Simulation summary

| compound | space group | system | functional | remark | result | experiment |
|---|---|---|---|---|---|---|
| orthorhombic sodium copper trifluoride | Pnma | (100) surface, film thickness 5.6 Å | r²SCAN | - | electron affinity χ 5.42 eV | - |
| CrB-type ScGa | - | (100) surface, film thickness 7.9 Å | r²SCAN | - | average distance from each atom to its closest neighbor 2.622 Å; separation of the film's two opposite outermost atomic planes 5.685 Å; minimum atomic pair distance r_min 2.499 Å | - |
| hexagonal Zr2RuGa3 | P63/mmc | (10-10) surface, film thickness 9.0 Å | vdW-DF3-opt2 | - | calculated electronic band gap 0.00 eV | - |
| tetragonal CrNiN2 | I-42d | - | HSE | doubtful | calculated electronic band gap 0.00 eV | - |
| orthorhombic ScIn2N3 | Immm | - | GGA-PBEsol | - | compression modulus 189 GPa | - |
| α-TeO2 | P41212 | Cr substituting for Te, 1 in 8 | HSE | - | calculated largest gap near EF 2.746 eV; total magnetization of the cell 2 Bohr magnetons | undoped TeO2 (α, P41212): optical gap = 3.75 eV |
| monoclinic InSb3Se6 | P21/m | (010) surface, film thickness 8.2 Å | N12 | doubtful: it includes the strain energy of another functional's geometry | surface formation energy 0.09 J/m2 | - |
| rhombohedral Ti3TaC2 | R-3m | neutral C vacancy (VC) (next to 2 Ta and 4 Ti), supercell size: 24 atoms | r²SCAN | - | N(E) within ~0.4 eV of EF 0.683 states/eV per atom | - |
| rhombohedral Co3Zn | R-3m | (11-20) surface, film thickness 6.3 Å | r²SCAN | - | surface formation energy 2.15 J/m2 | - |
| Sr3CaAg8 | C2 | - | r²SCAN | - | mass density 6.468 g/cm³; average distance from each atom to its closest neighbor 2.943 Å; a-axis length 8.994 Å; b-axis lattice constant 8.218 Å; c-axis length 8.980 Å; interaxial angle β in the conventional cell 115.6 deg | - |
| PbFAt | - | sheet | GGA-PBEsol | - | electron affinity χ 4.22 eV | - |
| hexagonal hafnium diboride | - | (10-11) surface, film thickness 6.4 Å | HSE | - | N(E) within ~0.2 eV of EF 0.219 states/eV per atom | - |
| Ta2Nb3Fe | Cm | - | r²SCAN | - | volume 16.9 A^3/atom | - |
| rhombohedral Ti2Nb2C3N | R-3m | (11-20) surface, film thickness 4.6 Å | r²SCAN | - | surface formation energy 3.43 J/m2 | - |
| orthorhombic ZrAsS | Immm | (100) surface, film thickness 8.9 Å | PET-MAD-S 1.6 (machine-learned potential) | - | surface formation energy 1.33 J/m2 | - |
| tetragonal Ti4CoAg | P4/mmm | neutral Ag vacancy (VAg), supercell size: 24 atoms | GGA-PBEsol | - | N(E) within ~0.4 eV of EF 0.807 states/eV per atom; spin polarization ratio near the Fermi energy 0.69 %; total magnetization of the cell 1.615 Bohr magnetons; maximum local spin moment 0.487 Bohr magnetons | - |
| trigonal cobalt trichloride | P-31m | two-dimensional crystal, 4-layer | r2SCAN+rVV10 | - | electron affinity χ 5.47 eV | - |
| trigonal AlSiP | P3m1 | - | DD-r2SCANH | - | calculated largest gap near EF 1.788 eV; calculated E_LUMO − E_HOMO 1.788 eV | - |
| tetragonal LaPdGeP | P4/nmm | (100) surface, film thickness 6.2 Å | HSE | - | workfunction 3.65 eV | - |
| monoclinic K2MoO3S | C2/m | neutral S vacancy (VS), supercell size: 28 atoms | HISS | - | calculated largest gap near EF 2.674 eV; calculated E_LUMO − E_HOMO 2.674 eV | - |
| monoclinic europia | - | - | HSE | - | maximum local spin moment 5.955 Bohr magnetons | - |
| wolframite indium niobate | - | - | DD-RSH-CAM | - | calculated largest gap near EF 6.022 eV; calculated E_LUMO − E_HOMO 6.022 eV | - |
| monoclinic Mg3Cu8In | Cm | Mn replacing Cu (MnCu) (site 1 of 4), 1 in every 24 substituted | HSE | - | N(E) within ~0.4 eV of EF 0.327 states/eV per atom; spin polarization ratio near the Fermi energy -0.89 %; maximum local spin moment 4.161 Bohr magnetons | - |
| AgSn | I4/m | (101) surface, 8.9 Å film | LDA | - | N(E) within ~0.2 eV of EF 0.408 states/eV per atom | - |
| tetragonal indium bismuthide | P4/nmm | Ge replacing In (GeIn), 1 in every 16 substituted | GGA-PBEsol | - | a-axis length 4.909 Å; c-axis length 4.827 Å; average bond length at the dopant site (12 nearest neighbors) 3.423 Å; change in cell volume per atom -0.632 % | - |
| rhombohedral PtTe | R-3m | Zn replacing Pt (ZnPt), 1 in every 14 substituted | r²SCAN | doubtful: it includes the strain energy of another functional's geometry | ΔE_sub 0.93 eV | - |
| monoclinic YClBr2 | C2/m | - | rev-vdW-DF2 | - | ΔEf -2.27 eV per atom | - |
| Cs4AgI3 | Cmmm | Te substituting for I (site 2 of 2), 1 in 12 | r²SCAN | - | a-axis length 10.99 Å; b-axis lattice constant 15.50 Å; c-axis length 5.489 Å; average bond length at the dopant site (6 nearest neighbors) 3.851 Å; change in cell volume per atom 0.137 % | - |
| monoclinic CsHgBrI2 | P21/m | (010) surface, film thickness 6.7 Å | HSE | - | VBM depth below vacuum 7.10 eV | - |
| monoclinic Ti5Ir6Zn | C2/m | neutral Zn-on-Ti antisite (ZnTi) (site 3 of 3), supercell size: 24 atoms | r²SCAN | - | average outward displacement of the defect's nearest neighbors -0.007 Å; largest host-atom relaxation distance 0.150 Å | - |
| trigonal TaTiMoAl8Ni | P3m1 | - | optB88-vdW | - | N(E) within ~0.4 eV of EF 0.432 states/eV per atom | - |
| delta′-niobium mononitride | P63/mmc | Cd replacing Nb (CdNb), 1 in every 18 substituted | r2SCAN+SOC | doubtful: it includes the strain energy of another functional's geometry | ΔE_sub 4.70 eV | - |